Computed values

- BiSb5Se9, sheet, +2.4% uniaxial strain in its plane, at right angles to a shortest lattice vector, other dimensions held: DFT (PBEsol) ionization energy 5.49 eV